Calculated properties

* bare GaN(10-10), ordered monolayer of the phosphonic acid C11H23O3P (R-PO(OH)2 → RPO3H* + H*, R = undec-10-enyl, H* on a surface anion): optB88-vdW on rev-vdW-DF2 geometries (remark: this kind of calculation missed its lab check; at one density or more, protons moved, so the layer isn't quite the equation's product) grafting density σ with minimum energy per molecule (σ = 2.43, 3.04 or 4.06) 2.43 molecules/nm²
* hydroxylated rutile SnO2(110), with 4.7 terminal OH and 4.7 bridging OH per nm², ordered monolayer of the aminosilane C16H37NSi (O-H* + R-SiMe2(NMe2) → O-SiMe2R* + HNMe2, R = dodecyl): optB88-vdW on rev-vdW-DF2 geometries (remark: this kind of calculation missed its lab check; sensitive to the slab's thickness) surface density that minimises the energy per molecule, of the two values 2.33 and 3.11 2.33 molecules/nm²
* bare RuO2(110), ordered monolayer of the amine C6H7N (R-NH2 → RNH2*, R = phenyl): r2SCAN+rVV10 on rev-vdW-DF2 geometries (remark: this kind of calculation missed its lab check; r2SCAN+rVV10's magnetism here may be an artefact; at one density or more, without spin, though the layer may be magnetic) grafting density σ with minimum energy per molecule (σ = 2.55, 3.4 or 5.1) 2.55 molecules/nm²
* bare (0001) surface of θ-TaN ending in an Ta layer, ordered monolayer of the carboxylic acid C11H5F17O2 (R-COOH → RCOO* + ½ H2, R = 1H,1H,2H,2H-perfluorodecyl): BEEF-vdW on rev-vdW-DF2 geometries (remark: this kind of calculation missed its lab check; at one density or more, a carboxylate has bent over, and binds through its carbon too) grafting density σ with minimum energy per molecule (σ = 2.69, 3.36 or 3.84) 3.36 molecules/nm²
* uncoated rutile-phase GeO<sub>2</sub>(110), ordered monolayer of the carboxylic acid C7H6O2 (R-COOH → RCOO* + H*, R = phenyl, H* on a surface anion): r2SCAN+rVV10 on rev-vdW-DF2 geometries (remark: this kind of calculation missed its lab check; sensitive to the slab's thickness) grafting density σ with minimum energy per molecule (σ = 2.8, 3.74 or 4.2) 2.80 molecules/nm²
* bare ZnO(10-10) in the wurtzite structure, ordered monolayer of the carboxylic acid C9H18O2 (R-COOH → RCOO* + H*, R = octyl, H* on a surface anion): optB88-vdW on rev-vdW-DF2 geometries (remark: this kind of calculation missed its lab check) grafting density σ with minimum energy per molecule (σ = 2.98, 3.98 or 4.47) 2.98 molecules/nm²
* bare TiN(100), ordered monolayer of the alcohol C10H5F17O (R-OH → RO* + ½ H2, R = 1H,1H,2H,2H-perfluorodecyl): optB88-vdW on rev-vdW-DF2 geometries (remark: this kind of calculation missed its lab check) grafting density σ with minimum energy per molecule (σ = 2.8, 3.2 or 3.74) 3.74 molecules/nm²
* bare W(110), ordered monolayer of the carboxylic acid C7HF5O2 (R-COOH → RCOO* + ½ H2, R = pentafluorophenyl): r2SCAN+rVV10 on rev-vdW-DF2 geometries (remark: this kind of calculation missed its lab check; at one density or more, a carboxylate has bent over, and binds through its carbon too) grafting density σ with minimum energy per molecule (σ = 2.83, 3.54 or 4.04) 4.04 molecules/nm²